First-principles data

Q: What does RPBE give for indium phosphide (InP) (F-43m, #216) (under (110)[001] shear, all other stress components relaxed)?
A: The τ_true at shear strain γ = 1.4% is 0.56 GPa, the τ_true at shear strain γ = 3.5% is 1.40 GPa, the τ_true at shear strain γ = 7% is 2.80 GPa, the τ_true at shear strain γ = 10.5% is 4.17 GPa, the τ_true at shear strain γ = 14% is 5.53 GPa and the τ_true at shear strain γ = 17.5% is 6.82 GPa.